Computed values

Compound  Symmetry  System  Theory  Remark  Result
AlNbO4  P-4m2  -  MACE-MPA-0 (machine-learned potential)  -  lowest optical phonon frequency at Γ (imaginary shown as negative) 31.55 cm^-1
Cu6CSe  P-6m2, no. 187  -  PET-MAD-S 1.6 (machine-learned potential)  -  average volume per atom 12.8 Å3/atom
fluorite-type HgF2  -  -  GGA-PBE  doubtful  static relative permittivity 13.4
Li2TaNbO6  C2  -0.5% uniaxial strain along [001]  GGA-PBEsol  -  E(ε) − E(0) 0.208 meV atom⁻¹; uniaxial stress σ (positive in tension) -0.539 GPa
ZrTi2MoN4  R3m, no. 160  -  GGA-PBE  -  lattice constant a 3.081 Å; unit cell dimension c 30.23 Å; mass density 6.795 g/cc; nearest-neighbor distance averaged over all atoms 2.159 Å; shortest Zr–neighbor distance in the first coordination shell 2.242 Å; longest Zr–neighbour distance in the first coordination sphere 2.249 Å
SrSn6N8  Imm2, no. 44  -  r²SCAN  -  electron band mass 0.49 m₀
Hf2Zr2GeO10  R-3m, no. 166  -  MACE-MPA-0 (machine-learned potential)  -  arithmetic mean of the Voigt and Reuss shear moduli 88.84 GPa; isotropic Young's modulus in the Voigt–Reuss–Hill (VRH) scheme 236.4 GPa; second-order elastic constant C11 354.1 GPa; second-order elastic constant C12 157.4 GPa; second-order elastic constant C13 197.8 GPa; second-order elastic constant C33 280.7 GPa
GaNbC2  R3m, no. 160  -  GGA-PBE  -  calculated energy gap 0.45 eV
ordered Sn0.25Ge0.75O2  P2, no. 3  -  rigid-ion Morse (force field)  -  average volume per atom 9.9 Å3/atom
In3As2Sb  Imm2  -  MACE-MPA-0 (machine-learned potential)  -  average volume per atom 31.8 Å3/atom
Pb2BiNbO6  P4/mmm, no. 123  -  MACE-MPA-0 (machine-learned potential)  without LO-TO splitting  highest Γ-point phonon frequency 690 cm^-1
SnH2  Fm-3m  -  LDA  -  near-Fermi-level density of states (DOS, window half-width ≈ 0.2 eV) 0.221 states/eV per atom; Fermi velocity averaged over the Fermi surface 9.885 10⁵ m/s